Simulation summary

1. SnHfO₄ (No. 65), (010) facet, film thickness 13.6 Å: LAK (remark: doubtful: it includes the strain energy of another functional's geometry) specific surface energy 1.4 J m⁻²
2. PtNiGeSi (Pmn21), (100) surface, 3.5 Å film: SevenNet-0 (machine-learned potential) specific surface energy 1.0 J m⁻²
3. AlB2-type titanium diboride, (112̄0) facet, film thickness 7.5 Å: DFT-r2SCAN specific surface energy 4.2 J m⁻²
4. Heusler Ni2MnSn (Fm-3m), (110) surface, 4.3 Å film: DFT-PBE specific surface energy 1.2 J m⁻²
5. scheelite-type lead tungstate, (001) facet, film thickness 12.3 Å: DFT-PBEsol (remark: doubtful: it includes the strain energy of another functional's geometry) specific surface energy 0.4 J m⁻²
6. gray arsenic, (112̄0) facet, film thickness 5.7 Å: vdW-DF2 (remark: doubtful: it includes the strain energy of another functional's geometry) specific surface energy 0.5 J m⁻²
7. ScInAl2O6 (P-3m1), (10-10) surface, 11.2 Å film: DFT (LDA) (remark: doubtful: it includes the strain energy of another functional's geometry) specific surface energy 1.3 J m⁻²
8. ordered GaP₀.₆As₀.₄ (No. 119), (100) facet, film thickness 5.9 Å: DFT-PBE specific surface energy 0.7 J m⁻²